Calculations on Cs2RbScF6 (Fm-3m) with GGA-PBEsol yield a volume of 20.2 Å³/atom. With GGA-PBEsol, we obtain for Ta3TiRh4Cu16 (P-43m) a volume of 12.4 Å³/atom.